compound; symmetry; theory; result
FeScB2; No. 62; r²SCAN; "average Sc Bader charge 1.57 e; average Fe Bader charge 0.02 e; average B Bader charge -0.80 e"
Mn12Zn6MgO24; No. 1; r2SCAN+U; "hole effective mass at 16° from the normal to the ac plane 1.1 m0; hole effective mass at 15° from the a axis 9.5 m0"
Y3IrIn3Ge2; P-62m; r²SCAN; "reflectance trough wavelength 500 nm; reflectance at the local minimum of the reflection spectrum 47 %"
KRbGeSe3; No. 2; r2SCAN+rVV10; "shortest Ge–Se bond length 2.30 Å; shortest K–Se bond length 3.26 Å; shortest Rb–Se bond length 3.43 Å"
Pr2Te4O11; No. 15; r²SCAN; "⟨V_Bader⟩(Pr) 16.4 Å^3; ⟨V_Bader⟩(Te) 18.4 Å^3; ⟨V_Bader⟩(O) 14.7 Å^3"
Sn4Pd2YbLi; No. 38; r²SCAN; "Vzz at the Li nucleus -0.08 ×10²¹ V/m²; lithium electric field gradient (EFG) asymmetry parameter 0.24; Li quadrupolar coupling constant CQ (absolute value) 0.073 MHz; max. NQR freq. (Li) 0.037 MHz"
CdTl2Br3Cl; No. 71; r2SCAN+rVV10; "hole eff. mass (c direction) 0.47 m0; mh* along a 0.91 m0; hole effective mass along the b axis 3.6 m0"
RuNiS4; No. 14; r²SCAN; "Ru quadrupolar coupling constant CQ (absolute value) 42.7 MHz; max. NQR freq. (Ru) 12.7 MHz"
IrLuK2O6; No. 225; r²SCAN; "N(EF) with SOC 0.44 per eV per atom; cohesion energy calculated with SO coupling 4.83 eV/atom"
BiLaO2Se; No. 11; r2SCAN shifted to the HSE06 gap + spin-orbit coupling; "photon energy at which the direct absorption coefficient reaches 1 μm⁻¹ 2.88 eV; calculated blueshift of the absorption onset from the bandgap 0.18 eV; photon energy at which the direct absorption coefficient reaches 10 μm⁻¹ 3.05 eV; absorption coefficient at 589 nm from direct transitions 0.00 per μm; ideal PCE at 0.5 μm absorber thickness (direct transitions only) 5.7 %"
Al4IrNiSc2; No. 38; r²SCAN; "L* 77; a* (CIELAB colour) 1; CIELAB b* 4; C*ab 4"
YSe2; No. 129; r²SCAN; "Drude plasma energy ħΩ_p 5.41 eV; root-mean-square Fermi velocity 13.9 ×10⁵ m/s; electrical resistivity times electron MFP 23.4 ×10⁻¹⁶ Ω m²; min. plasma freq. 0.24 eV; maximum plasma frequency 6.63 eV; ρ0λ along the best axis 15.6 ×10⁻¹⁶ Ω m²"
AuS2Br; C2221; r2SCAN+rVV10; ΔEf -0.08 eV/atom
Ru6Ta2C; No. 225; r²SCAN; "Im ε_inter at ħω = 0.5 eV 45; Im ε_inter at ħω = 0.75 eV 37; Im ε_inter at ħω = 1 eV 27; Im ε_inter at ħω = 1.25 eV 20; Im ε_inter at ħω = 1.5 eV 19; Im ε_inter at ħω = 2 eV 21"
Ag2NaSbBr8; No. 10; r2SCAN+rVV10; "spontaneous magnetization 0.021 T; Fermi-level spin polarization -30 %"
InTeF; P21/m; r2SCAN+rVV10; ΔEf -1.44 eV/atom